Calculations on an Al2=O• dangling bond near the a-Al<sub>2</sub>O<sub>3</sub>/1L MoS<sub>2</sub> interface (1.7 Å into the amorphous Al2O3 from interface 1, total charge 0, reaction: O-H + H′2 → O-H′ + HH′) with RPBE (remark: one path at one site in one model; an end point may not be fully relaxed; the path dips below its start; not checked against measurements) yield an initial-state energy relative to the isolated neutral passivated site and gas-phase H<sub>2</sub> of 0.51 eV.

With HISS, we obtain for the •Si≡N3 defect near the interface of Si<sub>3</sub>N<sub>4</sub> on polar-face Al<sub>0.25</sub>Ga<sub>0.75</sub>N (1.0 Å into the amorphous Si3N4 from interface 2, the N face, (000-1), of Al0.25Ga0.75N against Si3N4, total charge 0, reaction: Si-H + H′2 → Si-H′ + HH′) (remark: one path at one site in one model; not checked against measurements) an initial-state energy relative to the isolated neutral passivated site and gas-phase H<sub>2</sub> of 0.81 eV, a transition-state energy E<sub>TS</sub> referenced to the isolated neutral passivated dangling bond and H<sub>2</sub>(g) of 2.81 eV and an E<sub>FS</sub> relative to isolated neutral passivated site + H<sub>2</sub>(g) of 0.15 eV.

With HSE06, we obtain for an N dangling bond (two Si back-bonds) near the interface of nitrided SiO<sub>2</sub> on Si<sub>0.75</sub>Ge<sub>0.25</sub>(110) under strain to the Si lattice (0.3 Å into the amorphous SiO2 from interface 2, total charge 0, reaction: N-H + H′2 → N-H′ + HH′) (remark: one path at one site in one model; this method missed its lab check) an initial-state energy relative to the isolated neutral passivated site and gas-phase H<sub>2</sub> of 0.37 eV, a transition-state energy E<sub>TS</sub> referenced to the isolated neutral passivated dangling bond and H<sub>2</sub>(g) of 3.55 eV and an E<sub>FS</sub> relative to isolated neutral passivated site + H<sub>2</sub>(g) of 0.37 eV.

Calculations on a near-interface Si dangling bond backed by three O, SiO<sub>2</sub> on Si<sub>0.5</sub>Ge<sub>0.5</sub>(001) strained to Si (3.6 Å into the amorphous SiO2 from interface 2, total charge 0, reaction: Si-H + H′2 → Si-H′ + HH′) with r²SCAN (remark: one path at one site in one model; an end point may not be fully relaxed; the same calculation in HSE06 missed its lab check) yield an initial-state energy relative to the isolated neutral passivated site and gas-phase H<sub>2</sub> of 0.28 eV and a transition-state energy E<sub>TS</sub> referenced to the isolated neutral passivated dangling bond and H<sub>2</sub>(g) of 2.62 eV.